DFT results

monoclinic Cd2 Pb1 S1 Se2 (No. 8) / rev-vdW-DF2 (remark: doubtful: the cell and its end members may not have kept one structure) / ΔE$_{mix}$ vs. Imm2 PbCd$_2$S$_3$ and Imm2 PbCd$_2$Se$_3$: -1.218 meV atom⁻¹
monoclinic Cd2 Pb1 S2 Se1 (No. 8) / TPSS (remark: doubtful: it includes the strain energy of another functional's geometry) / ΔE$_{mix}$ vs. Imm2 PbCd$_2$S$_3$ and Imm2 PbCd$_2$Se$_3$: 1.519 meV atom⁻¹